Computed values

Formula; Symmetry; Theory; Heat of formation [eV atom⁻¹]
trigonal Nb2 S7 Ti2; P3m1, no. 156; r²SCAN; -1.4